DFT results

HSE06 with spin-orbit coupling gives Bi2O2(SO4) (space group C2/c) a computed band gap of 3.37 eV.
HSE06+D3 gives monoclinic ordered AgGaTe0.5Se1.5 (space group C2) a computed band gap of 1.46 eV.